Crystal & Symmetry & Method & Softest optical mode frequency at q = 0 (negative if unstable) [cm⁻¹] \\
\hline
AlZnAuTi & No. 216 & GGA-PBEsol & 102.2 \\